oxygen vacancy (V_O) in the vicinity of the GeO₂/Ge(001) interface, site in the amorphous GeO₂ film, 4.8 Å off interface 1, CN = 2 (Ge); TASK (remark: one site in one model; one charge is only metastable; the same calculation in HSE06 missed its lab check); transition level above valence band of Ge (+1/0) -0.63 eV; transition level above valence band of Ge (0/-1) 1.14 eV